First-principles data

tetragonal strontium manganese phosphide (SrMnP) (space group P4/nmm, tetragonal)
functional: r2SCAN meta-GGA
density of states within about 0.2 eV of the Fermi level: 0.490 states/eV per atom
spin polarisation near the Fermi level: -52.15 %
largest spin moment on one atom: 2.177 μB

BaAlBr6 (space group Fm-3m), at 1.5 GPa
functional: rSCAN
density of states within about 0.2 eV of the Fermi level: 1.212 states/eV per atom

WC-type ZrTe, ε = +2.4% along [11-20], all other strain components zero
functional: r2SCAN-L
density of states within about 0.2 eV of the Fermi level: 0.167 states/eV per atom
mean Fermi velocity: 2.721 10⁵ m/s
energy relative to the unstrained cell: 5.247 meV/atom
uniaxial stress, positive in tension: 2.980 GPa

tetragonal Ti₅MoRu₄ intermetallic (space group P4/mmm, tetragonal), shear strain of +1.5% between the [001] and [110] directions
functional: BEEF-vdW
density of states within about 0.2 eV of the Fermi level: 0.570 states/eV per atom

tetragonal cobalt platinum palladium silicide (CoPtPdSi₃) (space group P4mm, tetragonal), at a pressure of 10 GPa
functional: DFT (PBEsol)
density of states within about 0.2 eV of the Fermi level: 0.488 states/eV per atom

trigonal SnReS₂Se₂ (space group P-3m1, trigonal)
functional: LDA (VWN)
density of states within about 0.2 eV of the Fermi level: 0.623 states/eV per atom
spin polarisation near the Fermi level: 44.72 %
largest spin moment on one atom: 0.638 μB

tetragonal zirconium molybdenum silicide (Zr₅MoSi₄) (space group P4/m, tetragonal)
functional: r2SCAN meta-GGA
density of states within about 0.2 eV of the Fermi level: 0.450 states/eV per atom

monoclinic AuAg₂Sn₄ intermetallic (space group C2/m, monoclinic), under biaxial strain of +3% in the (001) plane
functional: r2SCAN meta-GGA
density of states within about 0.2 eV of the Fermi level: 0.410 states/eV per atom
energy relative to the unstrained cell: 11.02 meV/atom
mean in-plane stress, positive in tension: 2.325 GPa